Calculated properties

| Compound | Case | Functional | Effective coordination number (ECN) of Mn | Mean bond length at Mn sites [Å] | Effective coordination number (ECN) of Zr | Mean bond length at Zr sites [Å] | Effective coordination number (ECN) of O | Mean bond length at O sites [Å] |
|---|---|---|---|---|---|---|---|---|
| monoclinic (P21/c) ZrO2 with Mn on 3.12% of the cation sites and compensating vacancies on 1.56% of the O sites | stress-free, one quasi-random Zr31MnO63 cell | r2SCAN+rVV10 | 5.7 | 2.163 | 6.6 | 2.139 | 3.4 | 2.140 |